Calculated properties

Al3B2As5 (Imm2) | HISS | computed smallest direct gap 1.820 eV
tetragonal BaSrTe2(110) surface (No. 123), 10.2 Å thick layer | HSE06 hybrid DFT | computed smallest direct gap 2.498 eV
rhombohedral RaSnF6 (No. 148) | HISS+SOC | computed smallest direct gap 8.679 eV
monoclinic CdSbO2Cl(010) surface (No. 11), 12.0 Å thick layer | HISS+SOC | computed smallest direct gap 4.004 eV
tetragonal MgHg4STe4(100) surface (No. 119), 4.5 Å thick layer | N12-SX | computed smallest direct gap 1.550 eV
MgCd2ZnSe4 (P3m1), (11-20) surface, 8.4 Å film | HISS | computed smallest direct gap 3.189 eV
orthorhombic BeHgS2(010) surface (No. 31), 22.9 Å thick layer | r2SCAN meta-GGA | computed smallest direct gap 1.415 eV
barite-type KBF4 | vdW-DF3-opt2 | computed smallest direct gap 7.806 eV
BiAlO3, (100) slab, ca. 8 Å thick, in the ordered crystal's own setting | DFT-LDA | computed smallest direct gap 2.588 eV
orthorhombic Cd2OS(110) surface (No. 36), 7.0 Å thick layer | HSE06 hybrid DFT (remark: doubtful: the cells may differ in a second way, such as a distortion that only some of them made, so their differences needn't come from the stated change) | computed smallest direct gap 2.320 eV
Ga2GeS (I-42d), (110) surface, 4.0 Å film | HSE06 hybrid DFT | computed smallest direct gap 2.212 eV
monoclinic Sb6STe8 (No. 8), atomically thin sheet, 2 layers thick | DFT-LDA | computed smallest direct gap 0.445 eV
Ca2AlGeAs (P21/m), (010) surface, 12.7 Å film | HSEsol | computed smallest direct gap 1.019 eV
rhombohedral Sn2Ge3SeTe4 (No. 160) | rev-vdW-DF2 | computed smallest direct gap 0.585 eV
tetragonal Ba2MgS2I2 (No. 139) | HSE06 hybrid DFT | computed smallest direct gap 3.630 eV
KGaPo2 (I4/mcm), (101) surface, 8.2 Å film | r2SCAN meta-GGA | computed smallest direct gap 1.482 eV
orthorhombic YNbN2O(010) surface (No. 26), 6.2 Å thick layer | HSE06 hybrid DFT | computed smallest direct gap 2.989 eV
monoclinic BaScCuSe3(010) surface (No. 11), 8.0 Å thick layer | HSE06 hybrid DFT | computed smallest direct gap 2.621 eV
tetragonal Fr2HgF2Cl2(100) surface (No. 139), 9.9 Å thick layer | HISS | computed smallest direct gap 4.973 eV
orthorhombic AgInHfS3(110) surface (No. 63), 10.5 Å thick layer | HSE06 hybrid DFT | computed smallest direct gap 1.491 eV
CaGeO3 (C2/c) | HSE06 hybrid DFT | computed smallest direct gap 5.066 eV
tetragonal Ga2Al3Sb5(100) surface (No. 119), 6.5 Å thick layer | HISS | computed smallest direct gap 1.218 eV
MgSeO4 (I-4), (100) surface, 13.5 Å film | HSE06 hybrid DFT | computed smallest direct gap 5.347 eV
LaBiO4, (001) slab, ca. 10 Å thick, in the ordered crystal's own setting | HISS | computed smallest direct gap 2.622 eV